Simulation summary

When cubic Hg4SrF12 [Im-3] is calculated with r²SCAN, the Hg magnetic moment is 0.05 Bohr magnetons and the F magnetic moment is 0.03 Bohr magnetons.

When monoclinic Ce2OC2N4 [C2/c] is calculated with r²SCAN, the Ce magnetic moment is 0.94 Bohr magnetons.